DFT results

MgHg2MnTe4 (space group I-42m) / r²SCAN+rVV10 / total magnetic moment per atom: 0.00 Bohr magnetons per atom
Ba₃NaCl₇ (space group P6₃) / r²SCAN+rVV10 / total magnetic moment per atom: 0.00 Bohr magnetons per atom
aluminum oxyhydroxide (space group R3m) / r²SCAN+D4 / total magnetic moment per atom: 0.00 Bohr magnetons per atom
BaB₂Se₄ (space group Cccm) / r²SCAN+rVV10 / total magnetic moment per atom: 0.00 Bohr magnetons per atom
K3AsI (space group P63/mmc) / r²SCAN+rVV10 / total magnetic moment per atom: 0.00 Bohr magnetons per atom
Hf₄KCN₄ (space group R3̄m) / r2SCAN / total magnetic moment per atom: 0.00 Bohr magnetons per atom
ordered K₀.₅Li₁.₅Se (space group C2/m) / PBEsol / total magnetic moment per atom: 0.00 Bohr magnetons per atom
ordered GaI₀.₅Cl₃.₅ (space group C2) / r²SCAN+rVV10 / total magnetic moment per atom: 0.00 Bohr magnetons per atom
hexagonal germanium selenide / r²SCAN+rVV10 / total magnetic moment per atom: 0.00 Bohr magnetons per atom
MoPtGe (space group Pnma) / r2SCAN / total magnetic moment per atom: 0.00 Bohr magnetons per atom
TlGaSn2Te6 (space group P1) / r²SCAN+rVV10 / total magnetic moment per atom: 0.00 Bohr magnetons per atom
LiGe₂As₃ (space group Cmc2₁) / r²SCAN+rVV10 / total magnetic moment per atom: 0.00 Bohr magnetons per atom
AlThSi₂ (space group P3̄m1) / r2SCAN / total magnetic moment per atom: 0.00 Bohr magnetons per atom
HgBaTeSe (space group Cmc2₁) / vdW-DF-cx / total magnetic moment per atom: 0.00 Bohr magnetons per atom
AuSnSb7 (space group P3m1) / r2SCAN / total magnetic moment per atom: 0.00 Bohr magnetons per atom
Ga₃Mg₅ (space group C2/m) / r2SCAN / total magnetic moment per atom: 0.00 Bohr magnetons per atom
ZrHg₂Cl₅ (space group I4/m) / r²SCAN+D4 / total magnetic moment per atom: 0.00 Bohr magnetons per atom
IrCaGe₃ (space group I4mm) / r2SCAN / total magnetic moment per atom: 0.00 Bohr magnetons per atom
Co₂MgB₂ (space group Fddd) / r2SCAN / total magnetic moment per atom: 0.00 Bohr magnetons per atom
CaSmCoO4 (space group I4mm) / r2SCAN (remark: 4f moments left out) / total magnetic moment per atom: 0.00 Bohr magnetons per atom
RuMnP (space group P6̄2m) / PBE / total magnetic moment per atom: 0.00 Bohr magnetons per atom
sodium hexafluorostannate (space group P4₂/mnm) / r²SCAN+rVV10 / total magnetic moment per atom: 0.00 Bohr magnetons per atom
Ca2Pt2Sb (space group C2/c) / r2SCAN / total magnetic moment per atom: 0.00 Bohr magnetons per atom
Mo₂BaAs₂ (space group R3̄) / r²SCAN+rVV10 / total magnetic moment per atom: 0.00 Bohr magnetons per atom